Relaxed structures from a DFT study of a Si vacancy near the interface of pseudomorphic Si0.5Ge0.5 on Si(001)

They can include metastable forms and reference structures, such as a clean host or a free molecule. Learned potentials proposed many of the starting structures, and made any amorphous part.

A periodic cell (Ge120Si359), relaxed in HSE06:
479
Lattice="12.174 12.174 0 -12.174 12.174 0 0 0 33.1968" pbc="T T T"
Si -0.581 1.825 0.661
Ge -1.829 5.472 0.656
Ge 1.831 6.67 0.706
Si -6.71 7.967 0.681
Si 5.461 7.971 0.682
Ge -3.058 9.161 0.692
Ge 9.113 9.166 0.696
Ge 0.624 10.305 0.686
Si -7.908 11.575 0.722
Si 4.266 11.574 0.72
Ge -4.266 12.771 0.686
Ge 7.908 12.772 0.684
Si -0.583 13.99 0.668
Si -9.132 15.199 0.722
Si 3.044 15.194 0.726
Si -5.504 16.444 0.663
Si 6.673 16.439 0.666
Ge -1.831 17.646 0.658
Ge 1.832 18.843 0.708
Ge 0.626 22.487 0.693
Ge -6.102 6.111 2.047
Ge 6.072 6.114 2.047
Ge 0.026 0.027 2.103
Ge -1.177 3.63 2.093
Si 2.411 4.817 2.105
Ge -2.388 7.317 2.124
Si 1.226 8.495 2.118
Si -7.282 9.765 2.091
Si 4.891 9.767 2.093
Si -3.697 10.96 2.121
Si 8.477 10.965 2.123
Ge 0.023 12.19 2.103
Si -8.523 13.385 2.106
Si 3.65 13.381 2.108
Ge -4.927 14.63 2.103
Ge 7.247 14.627 2.106
Ge -1.179 15.802 2.093
Si 2.41 16.988 2.107
Ge -2.387 19.494 2.125
Si 1.228 20.672 2.119
Si 0.626 4.259 3.518
Ge 4.227 5.476 3.497
Ge -4.277 6.732 3.524
Si -0.537 7.879 3.516
Ge -9.118 9.152 3.506
Ge 3.054 9.152 3.506
Si -5.495 10.365 3.508
Si 6.68 10.367 3.509
Ge -1.859 11.556 3.506
Ge 10.318 11.561 3.505
Si -10.31 12.793 3.512
Si 1.861 12.787 3.511
Si -6.733 13.966 3.516
Si 5.44 13.964 3.516
Ge -3.05 15.218 3.52
Ge 9.126 15.218 3.52
Si 0.624 16.431 3.519
Ge 4.226 17.649 3.497
Ge -4.276 18.907 3.524
Si -0.536 20.055 3.517
Ge 1.222 2.43 4.944
Si 0.024 6.065 4.886
Si 3.645 7.307 4.9
Si -4.892 8.566 4.895
Si 7.284 8.568 4.895
Ge -1.182 9.7 4.907
Si -9.707 11.009 4.904
Si 2.464 11.007 4.905
Si -6.096 12.173 4.899
Si 6.078 12.173 4.899
Ge 1.219 14.599 4.944
Ge -7.314 15.794 4.944
Ge 4.858 15.792 4.943
Si 0.024 18.239 4.887
Si 3.645 19.48 4.9
Ge -1.179 21.879 4.906
Ge -3.68 4.875 4.966
Ge -2.454 13.386 4.993
Ge 9.723 13.389 4.994
Ge -3.679 17.05 4.966
Ge 1.842 6.662 6.315
Ge -6.703 7.904 6.292
Ge 5.473 7.906 6.291
Ge -3.055 9.089 6.326
Ge 0.643 10.422 6.339
Si -7.909 11.601 6.28
Si 4.264 11.6 6.277
Si -4.33 12.792 6.332
Si 7.844 12.793 6.33
Ge 1.842 18.836 6.316
Ge -3.052 21.267 6.324
Ge 0.646 22.601 6.34
Si -0.599 1.818 6.381
Si 3.034 3.059 6.37
Ge -1.779 5.478 6.35
Si -0.602 13.987 6.382
Si 3.032 15.23 6.369
Si -5.49 16.394 6.358
Si 6.682 16.392 6.356
Ge -1.78 17.653 6.351
Si -1.182 3.628 7.732
Ge 1.2 8.525 7.743
Ge -7.325 9.78 7.705
Ge 4.85 9.782 7.703
Ge -3.625 10.988 7.729
Ge 8.55 10.992 7.727
Ge 3.654 13.39 7.75
Si -4.914 14.59 7.722
Si 7.258 14.588 7.72
Si -1.183 15.8 7.731
Ge 1.202 20.701 7.742
Si 0.009 0.047 7.795
Si 2.461 4.853 7.754
Si -2.455 7.278 7.764
Si 0.004 12.212 7.796
Ge -8.519 13.393 7.751
Si 2.462 17.024 7.753
Ge -6.093 18.228 7.757
Ge 6.08 18.225 7.757
Si -2.455 19.455 7.763
Si -4.253 6.69 9.129
Si 10.381 11.552 9.149
Ge -3.046 15.188 9.087
Ge 9.127 15.188 9.083
Si -4.253 18.871 9.13
Ge 0.629 4.242 9.17
Si 4.243 5.447 9.158
Ge -0.649 7.902 9.194
Ge -9.141 9.156 9.19
Ge 3.034 9.156 9.186
Ge -5.475 10.369 9.158
Ge 6.699 10.374 9.156
Si -1.795 11.542 9.156
Si -10.355 12.805 9.177
Si 1.817 12.795 9.17
Si -6.691 14.045 9.154
Si 5.482 14.04 9.153
Ge 0.629 16.412 9.168
Si 4.243 17.615 9.159
Ge -0.649 20.08 9.191
Ge -3.66 4.867 10.526
Si -9.776 11.005 10.547
Si 2.401 11.001 10.547
Si -7.344 15.821 10.545
Si 4.833 15.813 10.546
Ge -3.659 17.047 10.526
Si 1.269 2.427 10.596
Si 0.036 6.078 10.581
Ge 3.66 7.268 10.591
Ge -4.859 8.493 10.572
Ge 7.312 8.502 10.573
Si -1.263 9.746 10.575
Ge -6.066 12.241 10.582
Ge 6.108 12.241 10.587
Ge -2.433 13.354 10.563
Ge 9.737 13.359 10.563
Si 1.269 14.59 10.584
Si 0.036 18.252 10.574
Ge 3.66 19.436 10.592
Si -1.262 21.932 10.563
Ge -0.573 1.81 11.989
Si 3.057 3.069 11.984
Ge -1.806 5.488 11.962
Si 1.825 6.642 11.985
Si -6.678 7.877 11.979
Si 5.491 7.89 11.982
Si -3.055 9.168 11.983
Si 9.121 9.193 11.97
Ge 0.587 10.364 11.953
Ge -7.959 11.61 11.96
Ge 4.214 11.607 11.965
Si -4.238 12.792 12.02
Si 7.936 12.796 12.025
Ge -0.565 13.977 11.986
Si 3.056 15.22 11.973
Ge -5.512 16.402 11.965
Ge 6.667 16.389 11.968
Ge -1.804 17.671 11.96
Si 1.823 18.807 11.982
Ge 0.58 22.545 11.951
Ge -7.281 9.727 13.341
Ge 1.217 20.66 13.349
Ge -1.218 3.656 13.436
Si 2.45 4.874 13.4
Ge 6.057 6.087 13.429
Ge -2.499 7.317 13.401
Ge 1.22 8.485 13.363
Ge 4.887 9.732 13.359
Si -3.612 10.978 13.366
Si 8.556 10.985 13.376
Si -0.006 12.151 13.41
Si 12.148 12.156 13.41
Si -8.527 13.442 13.363
Si 3.652 13.434 13.373
Si -4.846 14.6 13.381
Si 7.334 14.595 13.399
Ge -1.214 15.829 13.421
Si 2.44 17.016 13.38
Ge 6.057 18.242 13.43
Ge -2.488 19.525 13.379
Si 0.644 4.283 14.777
Si 4.228 5.496 14.848
Si -4.283 6.62 14.845
Ge -0.638 7.943 14.819
Ge 3.068 9.083 14.824
Ge -5.437 10.374 14.78
Ge 6.731 10.388 14.796
Si -1.819 11.557 14.767
Si 10.343 11.564 14.787
Ge -10.346 12.794 14.754
Ge 1.841 12.786 14.775
Ge -6.695 14.015 14.788
Ge 5.485 13.999 14.805
Si -3.084 15.246 14.78
Si 9.095 15.232 14.812
Si 0.642 16.444 14.774
Si 4.218 17.611 14.818
Si -4.273 18.853 14.812
Ge -0.636 20.129 14.817
Ge 3.074 21.243 14.793
Ge 1.224 2.472 16.204
Si -3.695 4.807 16.249
Ge 0.012 6.071 16.216
Ge -4.86 8.484 16.207
Ge 7.316 8.511 16.228
Si -1.233 9.786 16.199
Ge -9.716 10.945 16.196
Ge 2.463 10.95 16.248
Si -6.091 12.18 16.202
Si 6.084 12.179 16.239
Ge -2.466 13.399 16.155
Ge 9.705 13.392 16.205
Ge 1.22 14.637 16.215
Si 4.864 15.83 16.215
Si -7.308 15.859 16.192
Si -3.663 17.046 16.173
Ge 0.011 18.244 16.197
Si 3.659 19.416 16.204
Si -1.231 21.968 16.211
Si 3.692 7.308 16.28
Si -5.485 16.467 17.549
Si -0.614 1.831 17.588
Si -1.858 5.444 17.582
Si 1.854 6.711 17.608
Si -6.716 7.87 17.581
Si -3.02 9.138 17.583
Si 0.575 10.358 17.583
Si -7.879 11.562 17.584
Si 4.304 11.585 17.648
Si -4.292 12.784 17.573
Si 7.874 12.761 17.637
Si -0.644 14.016 17.57
Si -9.092 15.236 17.585
Si 3.075 15.232 17.605
Si -1.853 17.632 17.56
Si 1.848 18.871 17.586
Si -3.015 21.315 17.602
Si 0.603 22.521 17.566
Si 5.496 8.003 17.693
Si 6.652 16.335 17.661
Si -1.26 3.63 18.95
Si 6.092 6.108 18.946
Si -2.419 7.298 18.928
Si 1.239 8.549 18.941
Si -7.305 9.715 18.928
Si -3.677 10.955 18.928
Si -12.123 12.18 18.913
Si -0.065 12.185 18.913
Si -8.492 13.398 18.929
Si -4.879 14.633 18.914
Si -1.241 15.83 18.934
Si 2.433 17.048 18.944
Si 6.086 18.227 18.946
Si -2.414 19.47 18.921
Si 1.22 20.697 18.925
Si 2.439 4.872 18.951
Si 8.56 10.96 18.981
Si 3.618 13.394 18.981
Si 4.997 9.895 19.137
Si 7.169 14.452 19.123
Si 0.591 4.252 20.287
Si 4.264 5.494 20.303
Si -4.253 6.683 20.286
Si -0.591 7.913 20.29
Si 3.07 9.19 20.306
Si -5.487 10.331 20.29
Si -1.864 11.572 20.289
Si 10.425 11.56 20.263
Si -10.316 12.786 20.282
Si 1.743 12.799 20.256
Si -6.684 14.015 20.293
Si -3.063 15.231 20.29
Si 9.086 15.165 20.31
Si 0.594 16.44 20.283
Si 4.256 17.631 20.298
Si -4.245 18.893 20.28
Si -0.594 20.073 20.286
Si 3.044 21.298 20.288
Si 6.896 10.594 20.609
Si 5.279 13.75 20.612
Si 1.212 2.426 21.637
Si -3.665 4.845 21.643
Si 0.003 6.084 21.648
Si 3.663 7.338 21.643
Si -4.863 8.508 21.645
Si -1.217 9.748 21.633
Si -9.726 10.954 21.644
Si 2.417 11.022 21.623
Si -6.086 12.173 21.639
Si 9.747 13.334 21.628
Si -2.458 13.401 21.648
Si 1.188 14.621 21.644
Si -3.656 17.063 21.649
Si 3.654 19.467 21.649
Si -1.194 21.901 21.64
Si 7.362 8.543 21.668
Si -7.306 15.837 21.653
Si 4.817 15.801 21.677
Si 0.003 18.258 21.651
Si 4.339 11.882 22.684
Si 7.83 12.47 22.691
Si -0.614 1.806 22.999
Si 3.037 3.043 22.999
Si -1.833 5.468 22.993
Si 1.835 6.707 22.994
Si -6.687 7.889 23.001
Si 5.497 7.973 22.981
Si -3.038 9.13 23
Si 0.606 10.371 22.996
Si -7.905 11.56 23.002
Si -4.274 12.788 23.008
Si -0.629 14.003 23.002
Si 2.981 15.277 23.03
Si 6.68 16.379 22.987
Si -5.484 16.463 23.006
Si -1.819 17.635 23.006
Si 1.821 18.887 23.007
Si -2.983 21.245 23.03
Si 0.621 22.523 23
Si 4.922 9.942 24.152
Si 7.254 14.41 24.158
Si -1.231 3.633 24.341
Si 1.228 8.544 24.337
Si 8.547 10.918 24.314
Si 3.624 13.43 24.311
Si 2.43 4.874 24.351
Si 6.081 6.129 24.352
Si -2.429 7.3 24.351
Si -7.297 9.725 24.354
Si -3.658 10.957 24.358
Si -12.163 12.171 24.357
Si -0.021 12.179 24.357
Si -8.519 13.391 24.354
Si -4.877 14.625 24.359
Si -1.223 15.819 24.369
Si 2.403 17.084 24.387
Si 6.091 18.223 24.353
Si -2.403 19.438 24.387
Si 1.219 20.706 24.366
Si 3.1 9.231 25.592
Si 9.074 15.118 25.601
Si 0.598 4.259 25.703
Si 4.259 5.495 25.703
Si -4.259 6.676 25.704
Si -0.599 7.922 25.704
Si -9.124 9.129 25.716
Si -5.479 10.339 25.716
Si 6.695 10.367 25.653
Si -1.838 11.567 25.72
Si 10.352 11.563 25.694
Si -10.341 12.785 25.714
Si 1.817 12.789 25.689
Si -6.698 14.008 25.714
Si 5.476 13.98 25.652
Si -3.051 15.219 25.723
Si 0.591 16.448 25.735
Si 4.261 17.649 25.718
Si -4.26 18.87 25.718
Si -0.593 20.081 25.736
Si -3.67 4.801 27.003
Si 3.666 7.371 26.995
Si 7.288 8.539 27.04
Si 2.444 10.972 27.037
Si 6.085 12.174 27.037
Si 9.73 13.38 27.049
Si 4.886 15.806 27.04
Si 1.218 2.441 27.065
Si -0.001 6.091 27.058
Si -4.869 8.506 27.067
Si -1.22 9.739 27.07
Si -9.736 10.958 27.069
Si -6.089 12.174 27.067
Si -2.439 13.393 27.081
Si 1.224 14.614 27.063
Si -7.305 15.839 27.067
Si -3.659 17.043 27.082
Si -0.001 18.265 27.103
Si 3.654 19.476 27.074
Si -1.226 21.915 27.068
Si -0.613 1.826 28.412
Si 3.044 3.055 28.424
Si -1.843 5.444 28.385
Si 1.842 6.735 28.384
Si -6.695 7.905 28.427
Si 5.472 7.918 28.402
Si -3.048 9.124 28.428
Si 9.111 9.141 28.417
Si 0.621 10.356 28.407
Si -7.914 11.569 28.429
Si 4.265 11.569 28.407
Si -4.268 12.78 28.433
Si 7.902 12.78 28.411
Si -0.601 14.002 28.427
Si 3.059 15.212 28.413
Si -5.483 16.431 28.438
Si 6.698 16.418 28.413
Si -1.836 17.655 28.445
Si 1.834 18.871 28.444
Si 0.608 22.527 28.421
Si 0.007 0.006 29.78
Si -1.216 3.648 29.776
Si 2.447 4.902 29.76
Si 6.074 6.092 29.776
Si -2.452 7.276 29.761
Si 1.22 8.536 29.771
Si -7.304 9.735 29.778
Si 4.866 9.739 29.764
Si -3.656 10.955 29.79
Si 8.512 10.966 29.784
Si 0.018 12.177 29.78
Si -8.525 13.399 29.784
Si 3.656 13.388 29.778
Si -4.878 14.601 29.799
Si 7.3 14.597 29.785
Si -1.213 15.824 29.793
Si 2.452 17.038 29.785
Si 6.084 18.245 29.777
Si -2.457 19.488 29.785
Si 1.217 20.707 29.788
Si 0.625 4.267 31.121
Si -4.275 6.688 31.14
Si -0.618 7.906 31.11
Si -9.125 9.136 31.147
Si 3.049 9.136 31.137
Si -5.49 10.347 31.144
Si 6.679 10.35 31.136
Si -1.814 11.57 31.13
Si 10.352 11.575 31.132
Si -3.042 15.208 31.148
Si 9.132 15.209 31.138
Si 0.626 16.425 31.143
Si -4.284 18.875 31.145
Si -0.62 20.096 31.131
Si 4.258 5.487 31.153
Si -10.34 12.784 31.154
Si 1.842 12.779 31.154
Si -6.712 14.003 31.159
Si 5.467 14 31.152
Si 4.267 17.648 31.159
Si 1.239 2.446 32.508
Si -3.689 4.85 32.489
Si 0.006 6.091 32.465
Si 3.668 7.324 32.508
Si -4.896 8.518 32.498
Si 7.273 8.527 32.501
Si -1.221 9.736 32.471
Si -9.701 10.962 32.516
Si 2.475 10.957 32.514
Si -6.12 12.164 32.505
Si 6.054 12.164 32.502
Si -2.405 13.391 32.506
Si 9.768 13.396 32.504
Si 1.239 14.606 32.521
Si -7.331 15.827 32.524
Si 4.848 15.817 32.529
Si -3.692 17.031 32.489
Si 0.006 18.265 32.468
Si 3.67 19.491 32.508
Si -1.221 21.924 32.484

A periodic cell (Ge120Si359, charge -1, net moment 1 μB), relaxed in HSE06:
479
Lattice="12.174 12.174 0 -12.174 12.174 0 0 0 33.1968" pbc="T T T"
Si -0.593 1.819 0.669
Ge -1.838 5.472 0.66
Ge 1.827 6.669 0.707
Si -6.726 7.973 0.673
Si 5.458 7.971 0.68
Ge -3.067 9.165 0.695
Ge 9.107 9.167 0.696
Ge 0.622 10.311 0.693
Si -7.917 11.576 0.719
Si 4.262 11.575 0.721
Ge -4.273 12.774 0.686
Ge 7.899 12.773 0.685
Si -0.587 13.996 0.67
Si -9.138 15.198 0.722
Si 3.038 15.198 0.726
Si -5.507 16.444 0.661
Si 6.662 16.443 0.663
Ge -1.837 17.65 0.658
Ge 1.823 18.847 0.706
Ge 0.617 22.487 0.693
Ge -6.111 6.117 2.041
Ge 6.069 6.114 2.046
Ge 0.018 0.023 2.108
Ge -1.184 3.63 2.095
Si 2.408 4.816 2.106
Ge -2.394 7.32 2.125
Si 1.224 8.496 2.12
Si -7.288 9.768 2.089
Si 4.889 9.767 2.092
Si -3.702 10.964 2.123
Si 8.472 10.965 2.124
Ge 0.021 12.196 2.107
Si -8.528 13.385 2.106
Si 3.648 13.384 2.107
Ge -4.931 14.632 2.104
Ge 7.241 14.631 2.104
Ge -1.182 15.807 2.094
Si 2.406 16.992 2.105
Ge -2.393 19.495 2.125
Si 1.221 20.672 2.119
Si 0.622 4.259 3.518
Ge 4.226 5.475 3.496
Ge -4.284 6.734 3.521
Si -0.54 7.879 3.516
Ge 3.054 9.15 3.507
Ge -9.122 9.152 3.505
Si -5.499 10.366 3.507
Si 6.677 10.365 3.51
Ge -1.861 11.557 3.507
Ge 10.311 11.558 3.509
Si -10.314 12.791 3.512
Si 1.861 12.789 3.512
Si -6.736 13.965 3.515
Si 5.438 13.965 3.516
Ge -3.051 15.218 3.52
Ge 9.12 15.219 3.52
Si 0.623 16.433 3.518
Ge 4.223 17.651 3.495
Ge -4.28 18.906 3.525
Si -0.541 20.053 3.517
Ge 1.221 2.429 4.944
Si 0.023 6.065 4.887
Si 3.647 7.305 4.901
Si -4.894 8.567 4.894
Si 7.283 8.566 4.896
Ge -1.182 9.701 4.906
Si -9.71 11.008 4.904
Si 2.466 11.007 4.904
Si -6.097 12.173 4.899
Si 6.077 12.173 4.899
Ge 1.221 14.603 4.943
Ge -7.315 15.793 4.944
Ge 4.858 15.794 4.942
Si 0.023 18.239 4.887
Si 3.643 19.481 4.899
Ge -1.183 21.874 4.907
Ge -3.683 4.877 4.965
Ge -2.453 13.387 4.993
Ge 9.719 13.389 4.994
Ge -3.68 17.049 4.967
Ge -1.781 5.478 6.349
Ge 1.844 6.66 6.315
Ge -6.703 7.903 6.292
Ge 5.475 7.901 6.295
Ge -3.055 9.089 6.324
Ge 0.645 10.422 6.337
Si -7.91 11.598 6.278
Si 4.266 11.598 6.278
Si -4.329 12.79 6.331
Si 7.843 12.791 6.331
Ge 1.843 18.834 6.315
Ge -3.054 21.261 6.327
Ge 0.644 22.595 6.338
Si -0.6 1.816 6.38
Si 3.035 3.056 6.369
Si -0.599 13.989 6.379
Si 3.035 15.23 6.368
Si -5.489 16.391 6.358
Si 6.682 16.392 6.357
Ge -1.778 17.65 6.351
Si -1.181 3.627 7.731
Ge 1.204 8.525 7.742
Ge -7.323 9.778 7.704
Ge 4.854 9.779 7.704
Ge -3.622 10.988 7.728
Ge 8.55 10.988 7.727
Ge -8.516 13.389 7.749
Ge 3.66 13.39 7.748
Si -4.91 14.587 7.722
Si 7.26 14.588 7.721
Si -1.178 15.798 7.731
Ge 1.203 20.697 7.743
Si 0.007 0.04 7.79
Si 2.466 4.85 7.754
Si -2.454 7.279 7.763
Si 0.011 12.215 7.792
Si 2.466 17.023 7.753
Ge -6.085 18.222 7.763
Ge 6.081 18.225 7.759
Si -2.452 19.45 7.765
Si -4.251 6.69 9.131
Si -1.788 11.547 9.15
Si 10.383 11.546 9.147
Ge -3.04 15.186 9.086
Ge 9.129 15.186 9.083
Si -4.242 18.861 9.139
Ge 0.633 4.239 9.167
Si 4.25 5.441 9.16
Ge -0.646 7.903 9.19
Ge -9.137 9.148 9.189
Ge 3.038 9.153 9.187
Ge -5.472 10.366 9.158
Ge 6.703 10.367 9.159
Si -10.354 12.793 9.167
Si 1.824 12.796 9.168
Si -6.687 14.038 9.152
Si 5.487 14.038 9.155
Ge 0.635 16.409 9.168
Si 4.246 17.613 9.162
Ge -0.645 20.072 9.194
Ge -3.656 4.867 10.527
Si -9.771 10.997 10.543
Si 2.41 11.003 10.544
Si -7.333 15.813 10.544
Si 4.838 15.811 10.548
Ge -3.64 17.037 10.538
Si 1.27 2.413 10.581
Si 0.042 6.078 10.575
Ge 3.668 7.263 10.591
Ge -4.858 8.493 10.576
Ge 7.32 8.495 10.576
Si -1.253 9.754 10.566
Ge -6.059 12.236 10.584
Ge 6.114 12.237 10.587
Ge -2.425 13.355 10.564
Ge 9.74 13.353 10.56
Si 1.278 14.588 10.586
Si 0.045 18.245 10.578
Ge 3.663 19.431 10.598
Si -1.257 21.926 10.562
Ge 0.596 10.369 11.948
Ge 0.588 22.534 11.947
Ge -0.566 1.8 11.981
Ge -1.798 5.488 11.958
Si 1.831 6.64 11.981
Si -6.677 7.872 11.987
Si 5.498 7.883 11.983
Si -3.045 9.181 11.97
Si 9.131 9.181 11.973
Ge -7.954 11.599 11.957
Ge 4.221 11.604 11.966
Si -4.229 12.791 12.019
Si 7.942 12.788 12.025
Ge -0.555 13.975 11.989
Si -9.114 15.219 11.965
Si 3.063 15.218 11.977
Ge -5.498 16.391 11.967
Ge 6.673 16.386 11.97
Ge -1.778 17.653 11.979
Si 1.827 18.801 11.992
Ge -7.283 9.722 13.35
Ge -1.214 3.647 13.423
Si 2.442 4.844 13.368
Ge 6.066 6.074 13.426
Ge -2.476 7.338 13.379
Ge 1.239 8.495 13.356
Ge 4.9 9.73 13.358
Si -3.604 10.98 13.367
Si 8.567 10.976 13.375
Si 0.004 12.153 13.411
Si -8.517 13.43 13.359
Si 3.661 13.431 13.377
Si -4.825 14.593 13.389
Si 7.338 14.588 13.397
Si 2.451 17.011 13.391
Ge 6.064 18.238 13.437
Ge -2.474 19.51 13.381
Ge 1.216 20.653 13.358
Si -0.014 24.32 13.401
Ge -1.173 15.814 13.454
Ge -10.338 12.785 14.75
Si 0.645 4.271 14.764
Si 4.217 5.447 14.802
Si -4.258 6.651 14.813
Ge -0.619 7.957 14.807
Ge 3.083 9.086 14.825
Ge -5.431 10.374 14.779
Ge 6.745 10.38 14.797
Si -1.807 11.558 14.769
Si 10.361 11.551 14.779
Ge 1.85 12.785 14.78
Ge -6.681 14 14.783
Ge 5.494 13.994 14.808
Si -3.056 15.233 14.796
Si 9.104 15.225 14.8
Si 0.691 16.417 14.826
Si 4.225 17.604 14.832
Si -4.259 18.837 14.809
Ge -0.632 20.118 14.834
Ge 3.068 21.241 14.807
Ge 1.228 2.462 16.196
Si -3.653 4.848 16.194
Ge 0.025 6.075 16.188
Si 3.668 7.243 16.21
Ge -4.848 8.49 16.205
Ge 7.32 8.489 16.217
Si -1.215 9.792 16.2
Ge -9.73 10.944 16.213
Si -6.079 12.174 16.207
Si 6.098 12.174 16.239
Ge -2.424 13.391 16.179
Ge 9.719 13.378 16.189
Si -7.302 15.839 16.181
Si 4.885 15.824 16.227
Si -3.648 17.033 16.178
Ge 0.026 18.232 16.216
Si 3.663 19.414 16.214
Si -1.249 21.957 16.224
Ge 2.48 10.963 16.254
Ge 1.311 14.611 16.291
Si -5.476 16.433 17.54
Si -0.611 1.83 17.58
Si -1.836 5.47 17.552
Si 1.855 6.694 17.588
Si -6.71 7.887 17.58
Si 5.46 7.882 17.589
Si -3.006 9.146 17.579
Si 9.126 9.164 17.625
Si 0.597 10.355 17.588
Si -7.88 11.565 17.585
Si -4.27 12.773 17.576
Si 7.896 12.764 17.622
Si -0.589 13.999 17.605
Si -9.089 15.225 17.577
Si 6.705 16.422 17.583
Si -1.846 17.628 17.576
Si 1.866 18.848 17.608
Si 0.579 22.52 17.585
Si 4.334 11.554 17.657
Si 3.202 15.149 17.725
Si -1.188 3.677 18.913
Si 2.462 4.868 18.938
Si -6.076 6.077 18.939
Si -2.419 7.304 18.919
Si 1.216 8.518 18.929
Si -7.297 9.727 18.932
Si -3.636 10.962 18.937
Si 12.149 12.174 18.938
Si -8.515 13.389 18.933
Si -4.873 14.611 18.916
Si -1.219 15.821 18.947
Si -6.078 18.238 18.925
Si -2.432 19.474 18.925
Si 1.217 20.688 18.934
Si 4.906 9.703 18.977
Si 8.411 10.943 19.025
Si 0.045 12.184 18.957
Si 7.329 14.605 18.982
Si 2.476 17.016 18.967
Si 3.892 13.315 19.173
Si -2.998 3.09 20.259
Si 0.627 4.268 20.279
Si 4.276 5.474 20.297
Si -4.25 6.71 20.282
Si -0.603 7.904 20.287
Si 3.035 9.129 20.284
Si -5.468 10.345 20.288
Si -1.803 11.573 20.297
Si 10.3 11.581 20.282
Si -10.358 12.78 20.279
Si 1.895 12.764 20.324
Si -6.693 14.004 20.289
Si -3.051 15.212 20.292
Si 0.62 16.425 20.298
Si 4.296 17.623 20.316
Si -4.266 18.869 20.279
Si -0.612 20.082 20.291
Si 3.045 21.3 20.29
Si 6.558 10.459 20.472
Si 5.827 13.855 20.671
Si 1.191 2.429 21.635
Si -3.649 4.889 21.643
Si 0.006 6.085 21.646
Si 3.651 7.303 21.642
Si -4.866 8.527 21.649
Si 7.263 8.528 21.607
Si -1.212 9.735 21.644
Si -9.749 10.955 21.642
Si -6.087 12.174 21.641
Si 9.674 13.423 21.613
Si -3.662 17.044 21.639
Si 0.001 18.258 21.647
Si 3.66 19.467 21.65
Si -1.248 21.923 21.629
Si 2.472 10.936 21.682
Si -2.433 13.392 21.652
Si 1.243 14.601 21.653
Si -7.312 15.82 21.653
Si 4.929 15.805 21.688
Si 7.574 12.964 22.622
Si 4.436 11.534 22.826
Si -0.657 1.83 22.983
Si 3.019 3.043 22.996
Si -1.825 5.489 23
Si 1.826 6.698 23.002
Si -6.702 7.941 23.005
Si 5.475 7.903 23.003
Si -3.041 9.134 23.004
Si 9.071 9.162 22.962
Si 0.614 10.344 23.002
Si -7.924 11.579 22.996
Si -4.262 12.78 23.004
Si -0.601 14.008 23.002
Si 3.073 15.199 23.011
Si -5.484 16.431 23.005
Si 6.699 16.517 23.037
Si -1.841 17.669 22.997
Si 1.827 18.864 23.003
Si 0.584 22.524 22.987
Si 8.32 11.085 24.123
Si 4.831 9.752 24.309
Si 12.127 12.18 24.334
Si 3.7 13.308 24.268
Si 7.271 14.629 24.293
Si -2.465 19.514 24.338
Si 1.201 20.7 24.347
Si -1.231 3.656 24.351
Si 2.422 4.87 24.357
Si -6.095 6.144 24.385
Si 6.073 6.08 24.358
Si -2.438 7.31 24.364
Si 1.203 8.52 24.361
Si -7.317 9.76 24.358
Si -3.654 10.958 24.363
Si 0.002 12.175 24.356
Si -8.546 13.397 24.354
Si -4.877 14.605 24.36
Si -1.224 15.84 24.354
Si 2.439 17.033 24.355
Si 6.657 10.37 25.646
Si 10.206 11.608 25.578
Si 0.594 4.266 25.713
Si 4.249 5.474 25.716
Si -4.261 6.716 25.731
Si -0.618 7.917 25.724
Si 3.034 9.133 25.698
Si -5.486 10.354 25.717
Si -1.826 11.571 25.718
Si -10.385 12.788 25.699
Si 1.858 12.782 25.672
Si -6.713 14.001 25.711
Si 5.461 14.003 25.67
Si -3.048 15.22 25.715
Si 9.103 15.21 25.678
Si 0.604 16.445 25.712
Si 4.252 17.662 25.719
Si -4.273 18.876 25.707
Si -0.637 20.103 25.698
Si 3.026 21.314 25.706
Si 7.287 8.55 27.03
Si 6.072 12.182 27.036
Si 9.708 13.392 27.039
Si 1.224 14.605 27.047
Si -1.298 21.961 26.991
Si 1.201 2.44 27.067
Si -3.671 4.86 27.056
Si -0.014 6.089 27.078
Si 3.635 7.308 27.06
Si -4.876 8.536 27.085
Si -1.225 9.746 27.08
Si -9.765 10.968 27.056
Si 2.429 10.962 27.052
Si -6.102 12.179 27.071
Si -2.44 13.395 27.077
Si -7.315 15.825 27.074
Si 4.861 15.818 27.053
Si -3.662 17.049 27.069
Si -0.017 18.277 27.064
Si 3.634 19.488 27.067
Si -0.632 1.824 28.408
Si 3.03 3.046 28.429
Si -1.846 5.471 28.424
Si 1.817 6.701 28.432
Si -6.712 7.913 28.425
Si 5.467 7.924 28.401
Si -3.053 9.143 28.443
Si 9.103 9.145 28.406
Si 0.611 10.36 28.423
Si -7.935 11.57 28.421
Si 4.253 11.575 28.409
Si -4.275 12.788 28.43
Si 7.888 12.785 28.41
Si -0.6 14.003 28.42
Si 3.036 15.226 28.419
Si -5.487 16.435 28.431
Si 6.681 16.427 28.422
Si -1.836 17.656 28.428
Si 1.807 18.886 28.427
Si 0.552 22.548 28.375
Si -0.009 0.009 29.775
Si -1.231 3.646 29.781
Si 2.429 4.875 29.788
Si 6.071 6.097 29.773
Si -2.456 7.301 29.785
Si 1.211 8.535 29.785
Si -7.322 9.741 29.774
Si 4.859 9.744 29.764
Si -3.665 10.97 29.798
Si 8.504 10.968 29.778
Si 0.007 12.182 29.788
Si -8.536 13.394 29.787
Si 3.642 13.397 29.777
Si -4.883 14.608 29.796
Si 7.287 14.601 29.787
Si -1.217 15.827 29.784
Si 2.428 17.055 29.78
Si 6.068 18.255 29.78
Si -2.458 19.49 29.771
Si 1.18 20.729 29.756
Si 0.607 4.251 31.14
Si -4.288 6.696 31.145
Si -0.622 7.919 31.131
Si 3.045 9.138 31.141
Si -5.504 10.353 31.141
Si 6.673 10.353 31.134
Si -1.823 11.58 31.14
Si 10.34 11.577 31.13
Si -3.046 15.214 31.143
Si 9.118 15.21 31.142
Si 0.614 16.432 31.143
Si -4.285 18.878 31.138
Si -0.63 20.101 31.125
Si 3.02 21.319 31.128
Si 4.255 5.486 31.153
Si -10.354 12.78 31.152
Si 1.833 12.784 31.158
Si -6.718 14.005 31.155
Si 5.455 14.005 31.151
Si 4.248 17.657 31.154
Si 1.227 2.435 32.519
Si -3.699 4.855 32.49
Si -0.002 6.09 32.471
Si 3.663 7.323 32.508
Si -4.908 8.526 32.498
Si 7.269 8.529 32.497
Si -1.226 9.747 32.484
Si -9.713 10.962 32.514
Si 2.469 10.961 32.517
Si -6.128 12.168 32.505
Si 6.046 12.167 32.5
Si -2.411 13.4 32.51
Si 9.758 13.396 32.506
Si 1.232 14.612 32.52
Si -7.335 15.827 32.524
Si 4.836 15.825 32.524
Si -3.695 17.035 32.486
Si -0.003 18.272 32.466
Si 3.65 19.502 32.497
Si -1.231 21.926 32.482
